- Cu2ZnSnSeS3 in Cm: PBEsol DOS near E_F (about ±0.4 eV) 0.170 states/eV per atom, Voigt–Reuss–Hill shear modulus 28.71 GPa, Hill-averaged Young's modulus 76.52 GPa, frequency of the highest optical mode at Γ in the computed cell 309.7 cm^-1, mixing enthalpy with respect to P-42m Cu2ZnSnS4 and P-42m Cu2ZnSnSe4 4.808 meV/atom, ν_H 0.333